Simulation summary

According to r2SCAN meta-GGA, Sr2Cu4BiAs3 in P-4m2 has a minimum Cu–As interatomic distance of 2.38 angstrom, a minimum Cu–Bi interatomic distance of 2.68 angstrom and a minimum Sr–Cu interatomic distance of 3.24 angstrom.
At the r2SCAN+U level, potassium bismuth plutonium oxide (K3BiPu2O9) in C2 shows a minimum Pu–O interatomic distance of 1.87 angstrom, a minimum Bi–O interatomic distance of 2.09 angstrom and a minimum K–O interatomic distance of 2.85 angstrom.
At the r2SCAN meta-GGA level, the Ba-Zn-Ga compound Ba2Zn2Ga in C2/m shows a closest Zn–Zn contact distance of 2.51 angstrom, a minimum Zn–Ga interatomic distance of 2.56 angstrom and a minimum Ba–Zn interatomic distance of 3.27 angstrom.
At the r2SCAN+rVV10 level, C16H17IO3 in P-1 shows a minimum C–H interatomic distance of 1.08 angstrom, a minimum C–O interatomic distance of 1.21 angstrom, a closest C–C contact distance of 1.33 angstrom and a minimum C–I interatomic distance of 2.08 angstrom.
According to r2SCAN+rVV10, Sc4SBr6 in Pbam has a minimum Sc–S interatomic distance of 2.45 angstrom and a minimum Sc–Br interatomic distance of 2.71 angstrom.
According to r2SCAN meta-GGA, the Zr-Co-Al compound Zr4Co2Al5 in P2/m has a minimum Zr–Co interatomic distance of 2.59 angstrom, a minimum Co–Al interatomic distance of 2.62 angstrom and a closest Al–Al contact distance of 2.69 angstrom.
According to r2SCAN meta-GGA, the Sc-Zr-In compound ScZr2In in Cmcm has a minimum Sc–Zr interatomic distance of 3.11 angstrom and a minimum Sc–In interatomic distance of 3.15 angstrom.
According to r2SCAN+U, bismuth copper oxide (Bi3CuO6) in P21 has a minimum Cu–O interatomic distance of 1.94 angstrom and a minimum Bi–O interatomic distance of 2.14 angstrom.
According to r2SCAN meta-GGA, the Ca-Mg-Zn compound Ca6MgZn2 in Immm has a closest Zn–Zn contact distance of 2.54 angstrom, a minimum Ca–Zn interatomic distance of 3.09 angstrom and a minimum Ca–Mg interatomic distance of 3.44 angstrom.
At the r2SCAN meta-GGA level, the Y-Sc-Pd compound Y3ScPd12 in P4/mmm shows a closest Pd–Pd contact distance of 2.80 angstrom, a minimum Sc–Pd interatomic distance of 2.80 angstrom and a minimum Y–Pd interatomic distance of 2.88 angstrom.
According to r2SCAN+U, potassium neptunium tantalum oxide (K2NpTaO6) in Fm-3m has a minimum Ta–O interatomic distance of 1.99 angstrom, a minimum Np–O interatomic distance of 2.15 angstrom and a minimum K–O interatomic distance of 2.93 angstrom.
At the r2SCAN meta-GGA level, molybdenum iron nitride (Mo4Fe2N) in Fd-3m shows a minimum Mo–N interatomic distance of 2.13 angstrom and a minimum Mo–Fe interatomic distance of 2.45 angstrom.
At the r2SCAN meta-GGA level, Ca2ZnSn2 in C2/m shows a minimum Zn–Sn interatomic distance of 2.71 angstrom and a minimum Ca–Sn interatomic distance of 3.26 angstrom.
At the r2SCAN+rVV10 level, C9H5AsS2 in P21/c shows a minimum C–H interatomic distance of 1.08 angstrom, a closest C–C contact distance of 1.35 angstrom, a minimum C–S interatomic distance of 1.73 angstrom and a minimum C–As interatomic distance of 1.86 angstrom.
According to r2SCAN meta-GGA, silver scandium fluoride (Ag6ScF12) in R-3 has a minimum Sc–F interatomic distance of 2.02 angstrom and a minimum Ag–F interatomic distance of 2.17 angstrom.
At the r2SCAN+rVV10 level, KTmCl4 in C2/c shows a minimum Tm–Cl interatomic distance of 2.52 angstrom and a minimum K–Cl interatomic distance of 3.12 angstrom.
According to r2SCAN meta-GGA, ScCo2Zn4 in I4/mmm has a closest Co–Co contact distance of 2.41 angstrom, a closest Zn–Zn contact distance of 2.47 angstrom and a minimum Sc–Zn interatomic distance of 2.73 angstrom.
According to r2SCAN+rVV10, C10H4O4Pb in P-1 has a minimum H–C interatomic distance of 1.07 angstrom, a closest C–C contact distance of 1.21 angstrom, a minimum C–O interatomic distance of 1.25 angstrom and a minimum Pb–O interatomic distance of 2.37 angstrom.
According to r2SCAN+rVV10, barium cerium manganese sulfide (Ba3CeMnS6) in R-3c has a minimum Mn–S interatomic distance of 2.58 angstrom, a minimum Ce–S interatomic distance of 2.75 angstrom and a minimum Ba–S interatomic distance of 3.15 angstrom.
According to r2SCAN meta-GGA, calcium scandium selenide (CaScSe2) in R-3m has a minimum Sc–Se interatomic distance of 2.77 angstrom and a minimum Ca–Se interatomic distance of 2.91 angstrom.
According to r2SCAN meta-GGA, the Ca-Zn-In compound Ca3ZnIn12 in P4/mmm has a closest In–In contact distance of 3.14 angstrom, a minimum Zn–In interatomic distance of 3.14 angstrom and a minimum Ca–In interatomic distance of 3.29 angstrom.
At the r2SCAN+rVV10 level, Ba2SeBr2 in R-3m shows a minimum Ba–Br interatomic distance of 3.19 angstrom and a minimum Ba–Se interatomic distance of 3.34 angstrom.
At the r2SCAN meta-GGA level, sodium yttrium indium oxide (Na3Y2InO6) in C2/m shows a minimum In–O interatomic distance of 2.23 angstrom, a minimum Y–O interatomic distance of 2.28 angstrom and a minimum Na–O interatomic distance of 2.44 angstrom.
According to r2SCAN meta-GGA, rubidium sodium americium fluoride (Rb2NaAmF6) in I4/m has a minimum Am–F interatomic distance of 2.26 angstrom, a minimum Na–F interatomic distance of 2.28 angstrom and a minimum Rb–F interatomic distance of 2.89 angstrom.